Task: estimate the DFT-PBEsol result for monoclinic Zr2TiPt2Ni in P2_1/m (remark: doubtful: the cell and its end members may not have kept one structure).
Answer: E_mix (ref. Ti3Pt2Ni and Zr3Pt2Ni, both P21/m) 20.91 meV per atom

Q: What does DFT-r2SCAN give for orthorhombic V2FePt3 in Cmmm (remark: not the ground state)?
A: The cell length a is 3.826 Å, the cell length b is 11.44 Å, the lattice parameter c is 3.831 Å, the theoretical density is 14.71 g/cc, the avg. NN distance r_NN is 2.675 Å and the shortest interatomic contact is 2.647 Å.

Q: What does MEAM (force field) give for tetragonal Pt3Cu4 in I4/mmm?
A: The Hill shear modulus is 55.26 GPa, the Young's modulus (Voigt–Reuss–Hill average) is 150.2 GPa, the elastic stiffness c11 is 277.1 GPa, the elastic stiffness c12 is 153.6 GPa, the elastic stiffness c13 is 150.0 GPa and the elastic stiffness c33 is 185.9 GPa.

Q: What does rev-vdW-DF2 give for Ti replacing Al (next to 6 Al and 8 Ru) in tetragonal Ru2Al3 in I4/mmm (1-in-15 replacement)?
A: The density of states N(E) averaged over approximately E_F ± 0.4 eV is 0.330 states/eV per atom.